1. amorphous In-Ga-Zn oxide (In:Ga:Zn = 4:2:3), O atom (neighbours Ga at 1.86 Å (which has 4 O), Ga at 1.87 Å (4 O), In at 2.18 Å (6 O)), defect-free, quenched sample 3: DFT (r2SCAN) (remark: not checked against measurements; a learned potential made the glass) O 1s binding energy shift in the initial-state approximation, relative to the O mean in the pristine film 0.18 eV
2. Ir(111) with a quarter monolayer of O adsorbed at fcc hollows in a (2×2) pattern, N atom (bonded to N, and to Ir of the surface) of intact adsorbed N2O, adsorbate coverage of 0.98 per nm²: r2SCAN ΔSCF on r2SCAN+rVV10 geometries (remark: not checked against measurements; at best metastable, as a reacted form is lower) N 1s binding energy plus the adsorbate-free surface's work function, minus the same level's binding energy for N bonded to N in gas-phase N2O -2.11 eV, N 1s BE shift due to initial-state effects (reference: N attached to one N in an isolated N2O molecule, after addition of the work function of the surface without adsorbate) 1.93 eV, final-state contribution ΔE_final to the N 1s BE shift from N bonded to a neighboring N in gaseous N2O (vacuum-referenced by adding the adsorbate-free surface's work function) -4.04 eV
3. RhSi in Pnma, orthorhombic, interstitial N (N_i) diffusion, along [010], the fastest diffusion direction, p(NH3) = p(H2) = 1 bar, assuming a dilute solution and no compound formation: PBEsol + harmonic transition-state theory on rescaled r2SCAN geometries and vibrations (remark: not checked against measurements) base-10 logarithm of the permeability in atoms per meter per second at 100 °C -27.5, base-10 logarithm of the permeability in atoms per meter per second at 400 °C -4.9, base-10 logarithm of the permeability in atoms per meter per second at 800 °C 5.8
4. gaseous Ir(CO)4, name: tetracarbonyliridium: ωB97X-D3(BJ) q_Hirshfeld(Ir) -0.01 e, Hirshfeld charge q(CO) of each carbonyl ligand 0.00 e, Hirshfeld spin population ρ_spin(Ir) 0.28, sum of the C and O Hirshfeld spin populations in each carbonyl ligand 0.18
5. rutile cell of 8 TiO2 formula units with 4 Ti replaced with Ga and 2 O atoms removed, minimum-energy configuration among those examined, no residual stress, sp. gr. P1, rutile parent-cell axes (a ≤ b): PBEsol on r2SCAN+rVV10 geometries (remark: not checked against measurements; the rutile cell is probably only metastable) avg. O Born effective charge (BEC, aa component) -2.40 e, site-averaged b-axis Born effective charge of oxygen -2.46 e, average Born effective charge of O along the c axis -2.75 e
6. zinc-blende-type Al0.83Sc0.17N alloyed with Ga at a cation fraction of 16.7%, cell and ions relaxed to zero stress, single Al32Sc8Ga8N48 SQS cell: r2SCAN+rVV10 volume per cation site 22.31 Å³
7. diamond cubic Si in Fd-3m, Ca on Si's site: r2SCAN with HSE06 band edges (remark: a charge may not be stable) (1-/2-) charge transition level above the VBM 1.05 eV, (1-/2-) charge transition level below the CBM 0.09 eV
8. AlMe2Cl adsorbed on bare monoclinic HfO2(001), adsorbed without dissociation, 0.95/nm²: r2SCAN+rVV10 (remark: not checked against measurements; counts from the monomer, though the vapour can be largely dimers; the surface is metastable, as it has a lower form; a bond of the surface opens) Ead (negative values indicate attraction to the surface) -3.39 eV
9. surface obtained by adsorbing 10.1 HCl per nm² on the bare (111) face of bixbyite-structured In2O3, removal of one surface atom as InCl3(g), cell area 1.78 nm²: r2SCAN+rVV10 (remark: not checked against measurements; a rebuilt layer, which a real surface needn't reach; an upper bound) ΔE_removal at the most favorable site found, with any ligands drawn from the surface 1.65 eV
10. KIn4 in I4/mmm, r2SCAN structure: LAK + Boltzmann transport with a constant mean free path (remark: the same calculation in r2SCAN missed its lab check; the mean Hall coefficient's sign depends on the scattering that is assumed; so anisotropic that a polycrystal's value can lie far from the mean) ordinary Hall coefficient for B ∥ a and ωcτ ≪ 1 at 295 K (RH < 0 for electrons) 0.464 ×10⁻¹⁰ m³/C, ordinary Hall coefficient R0 in the low-field limit (T = 295 K, H ∥ c, negative for electrons) 4.12 ×10⁻¹⁰ m³/C, directionally averaged low-field Hall coefficient R0 at T = 295 K 1.68 ×10⁻¹⁰ m³/C
11. a-Al2O3 with a surface OH coverage of 7.2 per nm², reaction Mo(CO)6 → Mo(CO)5* + CO at a full inhibitor layer of benzotriazole (bound by benzotriazole + OH* → C6H4N3* + H2O; 3.6 per nm²), less one molecule per cell,, supercell area of 1.11 nm²: r2SCAN+rVV10 (remark: one patch of a glass that a learned potential made; the slab has a lower form) Bader net atomic charge of the reacting O at the saddle point -1.40 e, Bader net atomic charge of the reacting Mo at the saddle point 1.41 e, Bader net atomic charge of the reacting C at the saddle point 1.19 e
12. β-Si3N4(0001) with 6.0 F and 6.0 NH per nm², etch step (*N)2(*NH)SiF + HF(g) + NH3(g) → (*N)2SiF2···*NH2 + NH3(g) (HF adding across the Si-N back bond (to *NH), with NH3 as the proton's relay), 1.50 nm² cell: r2SCAN+rVV10 outward surface dipole change per cell from before to after the step, with any gas-phase product removed -0.17 e Å